DFT results

Formula, Space group, Theory, Volume per atom [A^3/atom]
SrCoAl6 intermetallic, #123, LDA, 18.2